Calculated properties

With PBEsol+SOC, we obtain for a (001)-cut slab of Co3Ru2 (~13 Å slab cut parallel to the {110} planes of the cubic parent structure) a density of states within about 0.2 eV of the Fermi level of 1.505 states/eV per atom, a largest spin moment on one atom of 1.421 μB and a largest orbital moment on one atom, in size of 0.072 μB.
With r2SCAN meta-GGA, we obtain for GaPdF6 in #2 a density of states within about 0.2 eV of the Fermi level of 0.603 states/eV per atom.
With DFT (PBEsol), we obtain for the PdHfSi2(010) surface in #26 (7.0 Å thick) a density of states within about 0.2 eV of the Fermi level of 0.693 states/eV per atom.
With HSE06 hybrid DFT, we obtain for the tetragonal V5Si3(101) surface (6.3 Å thick) a density of states within about 0.2 eV of the Fermi level of 0.506 states/eV per atom.